DFT results

incoming H atom adsorbed on Mo(110) with 8.9 Cl per nm² already on the surface, surface cell area 1.12 nm² by r2SCAN+rVV10//rev-vdW-DF2 (remark: the same calculation in rev-vdW-DF2 missed its lab check on clean surfaces; the layer rearranges into a higher form than its reference, and a lower one may exist) -> formation energy referenced to gas-phase H2 -0.32 eV, change in adsorption energy relative to the clean surface (positive = weaker binding) 0.49 eV
hole-induced peroxide defect (self-trapped holes, net charge +2) in amorphous InGaZnO4 generated by melt quenching at 3 K/ps, on atoms within a few Å of an O site at the top of the valence band, originally bonded to Ga at 1.84 Å, Ga at 1.90 Å, Zn at 1.97 Å, In at 2.22 Å, Fermi level at the conduction band minimum, against the perfect film by DD-PBE0 (remark: a learned potential made the glass; not checked against measurements, and a related check on crystals missed; one site in one model) -> formation energy at charge +2 4.30 eV
Ru(dmbd) adsorbed on Ru(10-15), dmbd: 2,3-dimethylbutadiene by rev-vdW-DF2 (remark: this method missed its lab check) -> formation energy referenced to solid Ru and gas-phase CH4 and H2 3.25 eV